α-cristobalite SiO2(101) with 2.4 OSiMe3 and 2.4 OH per nm², surface O atom (bonded to H and Si, and to Al of the adsorbate; 3.4 Å below the adsorbate-free surface's top heavy atom) beside intact adsorbed AlEt3, coverage 0.61 per nm² / PBEsol ΔSCF on r2SCAN+rVV10 geometries (remark: its lab check passed, but had no case like this; one of several forms of this termination) / O 1s XPS binding energy referred to the vacuum level of the surface before adsorption and calibrated to a single measured peak 538.70 eV / O 1s core-level shift with respect to the substrate line 1.48 eV